Calculated properties

| Compound | Space group | System | Method | Remark | Energy of the overall reaction per atom removed [eV] |
|---|---|---|---|---|---|
| HfF4(100) | - | reaction Hf* + 4 F* + CH3SH(g) → Hf vacancy + HfF3(SCH3)(g) + HF(g) at a top Hf atom (originally bonded to 6 F), 1.52 nm² cell | r²SCAN+rVV10 | this method missed its lab check on which materials etch | 4.57 |
| α-AlF3(01-12) at its fivefold site | - | reaction Al* + 3 F* + 2 CH3CN(g) → Al vacancy + AlF3(CH3CN)2(g) at a top Al atom (originally bonded to 5 F), 1.92 nm² cell | ωB97M-V//r²SCAN+rVV10 | not checked against measurements | 3.64 |
| Al₂O₃ bulk phase | R-3c | etch reaction 1/2 Al2O3(s) + 3 HCl(g) + PMe3(g) → AlCl3(PMe3)(g) + 1.5 H2O(g) | HSE06-D3(BJ)//r²SCAN+rVV10 | only r2SCAN+rVV10 has a lab check's verdict | -0.17 |
| β-ZrF4(100) with one added ZrF4 unit | - | reaction Zr* + 4 F* + 2 NH3(g) → ZrF4(NH3)2(g) at the added Zr atom (originally bonded to 6 F), 1.54 nm² cell | r²SCAN+rVV10 | not checked against measurements | 0.12 |